DFT results

When MgCoO3 (R-3) is calculated with hybrid DFT (HSE06), the calculated widest band gap in the vicinity of the Fermi level is 1.845 eV, the calculated occupied-unoccupied gap is 0.105 eV and the largest single-site spin moment (m_max) is 0.637 μ_B.

When the neutral O vacancy (V_{O}) (site 3 of 4) in TiGe3O8 (P2/m, no. 10) (48-atom simulation cell) is calculated with hybrid DFT (HSE06), the calculated widest band gap in the vicinity of the Fermi level is 1.859 eV and the calculated occupied-unoccupied gap is 1.859 eV.

When a neutral native S interstitial (S_{i}) in Cd3Zn4S7 (Cm, no. 8) (28-atom simulation cell) is calculated with hybrid DFT (HSE06), the calculated widest band gap in the vicinity of the Fermi level is 2.546 eV and the calculated occupied-unoccupied gap is 2.546 eV.

When Cs2PdTe2 (Pbam) is calculated with DD-r²SCANH, the calculated widest band gap in the vicinity of the Fermi level is 2.027 eV and the calculated occupied-unoccupied gap is 2.027 eV.

We ran DSH on a Sb substitutional on Te (Sb_{Te}) (site 2 of 2) in Cd3Zn3S4Te2 (P3m1, no. 156) (1 in every 8 substituted) (remark: doubtful) and found that its calculated widest band gap in the vicinity of the Fermi level is 0.654 eV, its total magnetic moment per cell is 0.000 μ_B and its largest single-site spin moment (m_max) is 0.000 μ_B.

We ran revM06 on P substituting for O in H4CdCN2OCl2 (P-1) (1 in 4) (remark: doubtful) and found that its calculated widest band gap in the vicinity of the Fermi level is 3.680 eV.

When a Pd substitutional on Si (Pd_{Si}) (site 2 of 4) in SiO2 (P1, no. 1) (1 in every 8 substituted) is calculated with v2-sregTM, the calculated widest band gap in the vicinity of the Fermi level is 2.767 eV and the calculated occupied-unoccupied gap is 0.809 eV. Experiment gives undoped SiO2 (quartz, P3121) a band gap of 9.0 eV (approximate).

We ran PBEsol0 on a neutral Sb vacancy (site 5 of 5) in In2Ga4PSb5 (P3m1) (48-atom cell) (remark: doubtful) and found that its calculated widest band gap in the vicinity of the Fermi level is 0.523 eV, its calculated occupied-unoccupied gap is 0.000 eV, its total magnetic moment per cell is 0.000 μ_B and its largest single-site spin moment (m_max) is 0.000 μ_B.